Computed values

Within HSE06, Ni substituting for Zn in Cu2ZnSnS4 (space group I-4) (1 in 4) is found to have a substitution energy of 1.12 eV.
Within HSE12s, the (110) surface of Y2RuCo (space group Fm-3m) (7.1 Å film) (remark: doubtful: it includes the strain energy of another functional's geometry) is found to have a surface energy of 0.32 J/m2.
The (100) surface of Zr2PtGe2 (space group P4/mbm) (6.5 Å film) was studied in HSE06, where its electron affinity equals 3.36 eV.
Within HSE12s, a (100)-oriented surface of Al2BP3 (space group Imm2, #44) (t_film = 5.4 Å) is found to have an electron affinity of 5.09 eV.